DFT results

[PBE0-D3(BJ)//ωB97X-D3(BJ)] gas-phase reaction Hf(CH3)2Cp2 + SiH(OSiH3)3 → Hf(Si(OSiH3)3)(CH3)Cp2 + CH4, second reactant: a molecular model of a hydride; surface modeled: silica (remark: not checked against measurements): enthalpy of reaction at 298 K = -45.8 kJ/mol
[ωB97M(2)//PBE0-D3(BJ)] gas-phase reaction SiCl3OCH3 → SiCl3O + CH3 (remark: not checked against measurements): reaction enthalpy at 298 K = 418.2 kJ/mol
[r²SCAN-D4//PBE0-D3(BJ)] gas-phase reaction Ca(OiPr)2 → Ca(OH)(OiPr) + propene (remark: not checked against measurements): reaction enthalpy at 298 K = 66.4 kJ/mol
[r²SCAN-D4//ωB97X-D3(BJ)] gas-phase addition pathway from MoO2I2 + CH3OH to Mo(OHCH2O)(OH)I2 (remark: not checked against measurements): enthalpy of reaction at 298 K = 51.0 kJ/mol
[r²SCAN-D4//ωB97X-D3(BJ)] gas-phase reaction SiCl3(CH2CH2CH3) + SiF(OH)(OSiH3)2 → SiCl2(CH2CH2CH3)(OSiF(OSiH3)2) + HCl, second reactant: a molecular model of a silanol beside a fluoride; surface modeled: silica (remark: not checked against measurements): enthalpy of reaction at 298 K = -38.7 kJ/mol
[ωB97M-V//PBE0-D3(BJ)] gas-phase reaction SiF3(NHiPr) → SiF3(NH2) + propene (remark: not checked against measurements): reaction enthalpy at 298 K = 67.2 kJ/mol, ΔG_r at 298 K and 1 bar = 15 kJ/mol, ΔG_r at 500 K and 1 bar = -23 kJ/mol, ΔG_r at 700 K and 1 bar = -60 kJ/mol
[ωB97M-V//PBE0-D3(BJ)] gas-phase reaction AlClF2 → AlF2 + Cl (remark: not checked against measurements): reaction enthalpy at 298 K = 491.7 kJ/mol
[ωB97M-V//PBE0-D3(BJ)] gas-phase reaction Sr(OEt)2 → Sr(OH)(OEt) + C2H4 (remark: not checked against measurements): reaction enthalpy at 298 K = 54.6 kJ/mol, ΔG_r at 298 K and 1 bar = 10 kJ/mol, ΔG_r at 500 K and 1 bar = -22 kJ/mol, ΔG_r at 700 K and 1 bar = -55 kJ/mol
[r²SCAN-D4//ωB97X-D3(BJ)] exchange reaction SiH3N(CH3)2(g) + BCl3(g) → SiH2ClN(CH3)2(g) + BHCl2(g) (remark: not checked against measurements): enthalpy of reaction at 298 K = -38.2 kJ/mol
[PW6B95-D3(BJ)//ωB97X-D3(BJ)] the gas-phase reaction MoOCl4 + Si(OH)2(OSiH3)2 → Mo(OSi(OH)(OSiH3)2)(OH)Cl4, second reactant: a molecular model of a geminal silanol; surface modeled: silica (remark: not checked against measurements): enthalpy of reaction at 298 K = 23.4 kJ/mol
[ωB97M-V//ωB97X-D3(BJ)] exchange reaction HfI4(g) + Al(CH3)2Cl(g) → HfClI3(g) + Al(CH3)2I(g) (remark: not checked against measurements): enthalpy of reaction at 298 K = -3.9 kJ/mol, ΔG of reaction at 100 °C and 1 bar = -10.5 kJ/mol, ΔG of reaction at 200 °C and 1 bar = -12.5 kJ/mol, ΔG of reaction at 300 °C and 1 bar = -14.4 kJ/mol, ΔG of reaction at 400 °C and 1 bar = -16.5 kJ/mol
[ωB97M-V//PBE0-D3(BJ)] gas-phase reaction AlFI2 → AlFI + I (remark: not checked against measurements): reaction enthalpy at 298 K = 322.5 kJ/mol